DFT results

Within r²SCAN on HSE06 geometries, a defect pair of a hydrogen interstitial and oxygen substituting for arsenic in gallium arsenide (q = +1, S = 1/2, approximate Cs symmetry) (remark: this charge is never the stable one) is found to have a total net spin on arsenic atoms of 0.26 electrons, a total net spin on gallium atoms of 0.46 electrons, a total net spin on hydrogen atoms of 0.22 electrons and a total net spin on oxygen atoms of 0.06 electrons.